HSE06 gives substitutional C on the Si site near the SiO2/4H-SiC(1-100) interface (in 4H-SiC at 0.3 Å from interface 2, a (3C, 1O)-coordinated site) (remark: one site in one model; this method missed its lab check) a C-13 A_iso for the atom with the most unpaired spin in the -1 charge state of 143.4 MHz.